Calculated properties

At the r2SCAN level, the (001) face of Sc3Pt4In (space group #51) shows an E_surf of 1.19 J m⁻².
According to r2SCAN, the (001) face of MnCu2 (space group #67) has an E_surf of 1.73 J m⁻².
According to r²SCAN+rVV10, the (01-15) face of Ag2GaIO6 (space group #148) has an E_surf of 0.87 J m⁻².
At the r2SCAN level, the (101) face of Ba4Mn2TaSbO11F (space group #107) shows an E_surf of 1.13 J m⁻².
At the r2SCAN level, the (11-2) face of Pb2ScRuO6 (space group #12) shows an E_surf of 1.03 J m⁻².
According to r2SCAN, the (10-12) face of ZrTi3Cr2Mn3Fe3 (space group #156) has an E_surf of 2.40 J m⁻².
At the r2SCAN level, the (10-11) surface of Sc3HfIrPt3BiSb3 (space group R3m) (remark: may be polar) shows an E_surf of 1.46 J m⁻².
According to r2SCAN, the (001) surface of Tl2W2O7 (space group P-1) has an E_surf of 0.19 J m⁻².
At the r2SCAN level, the (11-20) surface of Be6Al2O9 (space group P-31m) shows an E_surf of 1.49 J m⁻².
According to r2SCAN, the (111) face of ZrNb3Mn4Si4 (space group #6) has an E_surf of 2.36 J m⁻².
According to r2SCAN, the (11-21) face of Co2Rh (space group #194) has an E_surf of 2.50 J m⁻².
According to r²SCAN+rVV10, the (001) surface of Tl3SrBiTe4 (space group Cm) (remark: may be polar) has an E_surf of 0.25 J m⁻².
According to r2SCAN, the (211) face of Heusler Co2FeGe has an E_surf of 2.26 J m⁻².
At the PBEsol level, the (0001) face of hexagonal Mn5Ge3 shows an E_surf of 1.66 J m⁻².
According to r²SCAN+rVV10, the (100) face of K2BaSnTe4 (space group #121) has an E_surf of 0.34 J m⁻².
At the r2SCAN level, the (001) face of CaFe2Si2 (space group #139) shows an E_surf of 1.45 J m⁻².
According to r2SCAN, the (130) surface of V5Fe10Ga4Si (space group I4/m) has an E_surf of 2.39 J m⁻².
According to r²SCAN+rVV10, the (0001) face of Sb2As2Se3 (space group #166) has an E_surf of 0.20 J m⁻².
At the r2SCAN level, the (11-23) face of AlB2-type MnB2 shows an E_surf of 2.14 J m⁻².
At the r2SCAN level, the (110) face of Ba3SrMg2Ir2O12 (space group #224) shows an E_surf of 1.24 J m⁻².
According to r2SCAN, the (100) face of alpha-CsHF2 (space group #140) has an E_surf of 0.19 J m⁻².
At the r²SCAN+rVV10 level, the (101) face of Mo3Co4ZnGe4 (space group #121) (no spin) shows an E_surf of 2.57 J m⁻².
According to r2SCAN, the (10-17) face of LiNbO3-type ZnSnO3 (space group #161) has an E_surf of 1.63 J m⁻².
At the r²SCAN+rVV10 level, the (11-20) face of KCuTe (space group #194) shows an E_surf of 0.50 J m⁻².
According to r2SCAN, the (100) face of CuHg(SeO3)2 (space group #14) has an E_surf of 0.19 J m⁻².
At the r2SCAN level, the (310) face of HP3-SiS2 shows an E_surf of 0.69 J m⁻².
According to r2SCAN, the (10-12) face of MgTiWO6 (space group #143) has an E_surf of 1.04 J m⁻².
According to r2SCAN, the (102) face of ordered In0.2Al0.8N (space group #4) has an E_surf of 2.14 J m⁻².
According to r2SCAN, the (110) face of Hf5Zn4 (space group #139) has an E_surf of 1.98 J m⁻².
At the r2SCAN level, the (107) surface of Fe13Co2Rh5 (space group I4/mmm) shows an E_surf of 2.63 J m⁻².
At the r2SCAN level, the (111) surface of V3Sn (space group Pm-3n) shows an E_surf of 2.12 J m⁻².
According to r2SCAN, the (021) surface of Mn22RuB6 (space group Cm) has an E_surf of 2.18 J m⁻².